DFT results

Compound  Space group  Functional  Result
hexagonal GaMgCe  #189  r2SCAN  tensile strain at maximum stress 37 %; ideal tensile strength along the c axis 12.3 GPa
hexagonal Ti$_{3}$ZnN$_{2}$  #194  r2SCAN  volume 12 Å³/atom